First-principles data

- triclinic Mo2Se3Te (P-1), P-1 order with 46% unlike pairs: r²SCAN+D3(BJ) enthalpy of formation -0.53 eV atom⁻¹
- La2NiIn4Ge2 (I4/mmm): MACE-MPA-0 (machine-learned potential) enthalpy of formation -0.47 eV atom⁻¹